First-principles data

DFT-r2SCAN gives Sc3Zr2N5 (Immm) (spin-orbit: if heavy) a r2SCAN square-wire resistivity ρ (w = 8 nm, T = 300 K, any SOC correction included) of 20.3 μΩ·cm.
DFT-r2SCAN predicts that SrC3Br (P-3m1) (spin-orbit: if heavy) has a r2SCAN square-wire resistivity ρ (w = 8 nm, T = 300 K, any SOC correction included) of 21.5 μΩ·cm.
DFT-r2SCAN gives ScTi2Ge2N6 (R-3m, rhombohedral) (spin-orbit: if heavy) a r2SCAN square-wire resistivity ρ (w = 8 nm, T = 300 K, any SOC correction included) of 55.8 μΩ·cm.
DFT-r2SCAN gives Nb2GaC MAX phase (P63/mmc) (spin-orbit: if heavy) a r2SCAN square-wire resistivity ρ (w = 8 nm, T = 300 K, any SOC correction included) of 29.2 μΩ·cm.
DFT-r2SCAN predicts that Ti2AlC MAX phase (P63/mmc) (spin-orbit: if heavy) has a r2SCAN square-wire resistivity ρ (w = 8 nm, T = 300 K, any SOC correction included) of 16.8 μΩ·cm.
DFT-r2SCAN predicts that Zr4C3O (Pm-3m, cubic) (spin-orbit: if heavy) has a r2SCAN square-wire resistivity ρ (w = 8 nm, T = 300 K, any SOC correction included) of 34.4 μΩ·cm.
DFT-r2SCAN predicts that LiMg2Ga (Fm-3m, cubic) (spin-orbit: if heavy) has a r2SCAN square-wire resistivity ρ (w = 8 nm, T = 300 K, any SOC correction included) of 58.3 μΩ·cm.
DFT-r2SCAN gives Ti3B4C (P63/mmc, hexagonal) (spin-orbit: if heavy) a r2SCAN square-wire resistivity ρ (w = 8 nm, T = 300 K, any SOC correction included) of 29.8 μΩ·cm.
DFT-r2SCAN predicts that Li3Pd4Be16Si (P-43m, cubic) (spin-orbit: if heavy) has a r2SCAN square-wire resistivity ρ (w = 8 nm, T = 300 K, any SOC correction included) of 46.6 μΩ·cm.
DFT-r2SCAN predicts that Sc3ZnB5 (Cmcm, orthorhombic) (spin-orbit: if heavy) has a r2SCAN square-wire resistivity ρ (w = 8 nm, T = 300 K, any SOC correction included) of 19.8 μΩ·cm.
DFT-r2SCAN gives Ti3BeB5 (Amm2, orthorhombic) (spin-orbit: if heavy) a r2SCAN square-wire resistivity ρ (w = 8 nm, T = 300 K, any SOC correction included) of 21.2 μΩ·cm.
DFT-r2SCAN predicts that KCo2P2 (I4/mmm, tetragonal) (spin-orbit: if heavy) has a r2SCAN square-wire resistivity ρ (w = 8 nm, T = 300 K, any SOC correction included) of 23.0 μΩ·cm.
DFT-r2SCAN gives Ti3C2S (P63/mmc, hexagonal) (spin-orbit: if heavy) a r2SCAN square-wire resistivity ρ (w = 8 nm, T = 300 K, any SOC correction included) of 49.0 μΩ·cm.
DFT-r2SCAN gives V9ON8 (P-6m2, hexagonal) (spin-orbit: if heavy) a r2SCAN square-wire resistivity ρ (w = 8 nm, T = 300 K, any SOC correction included) of 28.8 μΩ·cm.
DFT-r2SCAN predicts that Sr2Y3N4 (R-3m, rhombohedral) (spin-orbit: if heavy) has a r2SCAN square-wire resistivity ρ (w = 8 nm, T = 300 K, any SOC correction included) of 34.5 μΩ·cm.
DFT-r2SCAN gives Ti3AlN (Cmcm, orthorhombic) (spin-orbit: if heavy) a r2SCAN square-wire resistivity ρ (w = 8 nm, T = 300 K, any SOC correction included) of 19.5 μΩ·cm.
DFT-r2SCAN gives Sc3ON (Fddd) (spin-orbit: if heavy) a r2SCAN square-wire resistivity ρ (w = 8 nm, T = 300 K, any SOC correction included) of 47.0 μΩ·cm.
DFT-r2SCAN gives ScTiB4 (P6/mmm, hexagonal) (spin-orbit: if heavy) a r2SCAN square-wire resistivity ρ (w = 8 nm, T = 300 K, any SOC correction included) of 17.9 μΩ·cm.
DFT-r2SCAN gives Sc3SiSe2 (Immm, orthorhombic) (spin-orbit: if heavy) a r2SCAN square-wire resistivity ρ (w = 8 nm, T = 300 K, any SOC correction included) of 28.7 μΩ·cm.
DFT-r2SCAN predicts that Nb5Be2Si (I4/mcm) (spin-orbit: if heavy) has a r2SCAN square-wire resistivity ρ (w = 8 nm, T = 300 K, any SOC correction included) of 79.3 μΩ·cm.
DFT-r2SCAN gives Zr4MoGe3 (P-31m, trigonal) (spin-orbit: if heavy) a r2SCAN square-wire resistivity ρ (w = 8 nm, T = 300 K, any SOC correction included) of 91.8 μΩ·cm.
DFT-r2SCAN gives CoGaAs (F-43m, cubic) (spin-orbit: if heavy) a r2SCAN square-wire resistivity ρ (w = 8 nm, T = 300 K, any SOC correction included) of 38.1 μΩ·cm.
DFT-r2SCAN predicts that Zr3Zn4Al5 (Pmmm) (spin-orbit: if heavy) has a r2SCAN square-wire resistivity ρ (w = 8 nm, T = 300 K, any SOC correction included) of 25.9 μΩ·cm.
DFT-r2SCAN gives Ba5Pd4Cu4 (R-3m, rhombohedral) (spin-orbit: if heavy) a r2SCAN square-wire resistivity ρ (w = 8 nm, T = 300 K, any SOC correction included) of 26.3 μΩ·cm.
DFT-r2SCAN predicts that Pd5Zn2In2 (P4/mmm, tetragonal) (spin-orbit: if heavy) has a r2SCAN square-wire resistivity ρ (w = 8 nm, T = 300 K, any SOC correction included) of 17.0 μΩ·cm.
DFT-r2SCAN gives ScNb3Tc2Ru2H (P4/mmm) (spin-orbit: if heavy) a r2SCAN square-wire resistivity ρ (w = 8 nm, T = 300 K, any SOC correction included) of 42.5 μΩ·cm.
DFT-r2SCAN predicts that YNbB4 (Pbam, orthorhombic) has a r2SCAN square-wire resistivity ρ (w = 8 nm, T = 300 K, any SOC correction included) of 57.5 μΩ·cm, a Drude relaxation time at 300 K of 28.3 fs, an electrical resistivity due to phonon scattering at 77 K in the Ziman approximation, using r2SCAN with any correction for spin-orbit interaction of 2.89 μΩ·cm, a r2SCAN plasma frequency of 1.97 eV, a temperature coefficient of the phonon-limited resistivity at 300 K (r2SCAN, with any spin-orbit correction) of 0.487 % per K and a maximum-to-minimum directional resistivity ratio from r2SCAN with any spin-orbit coupling correction of 2.47.
DFT-r2SCAN gives Sc3Se4 (R-3m) (spin-orbit: if heavy) a r2SCAN square-wire resistivity ρ (w = 8 nm, T = 300 K, any SOC correction included) of 100.9 μΩ·cm.
DFT-r2SCAN gives Sr2C12HF (P-6m2) (spin-orbit: if heavy) a r2SCAN square-wire resistivity ρ (w = 8 nm, T = 300 K, any SOC correction included) of 13.2 μΩ·cm.
DFT-r2SCAN gives Sc3ZrN4 (Pm-3m, cubic) (spin-orbit: if heavy) a r2SCAN square-wire resistivity ρ (w = 8 nm, T = 300 K, any SOC correction included) of 25.3 μΩ·cm.
DFT-r2SCAN predicts that ScMoC2 (P63/mmc) (spin-orbit: if heavy) has a r2SCAN square-wire resistivity ρ (w = 8 nm, T = 300 K, any SOC correction included) of 99.9 μΩ·cm.
DFT-r2SCAN predicts that Sr9HO8 (I4/mmm, tetragonal) (spin-orbit: if heavy) has a r2SCAN square-wire resistivity ρ (w = 8 nm, T = 300 K, any SOC correction included) of 93.5 μΩ·cm.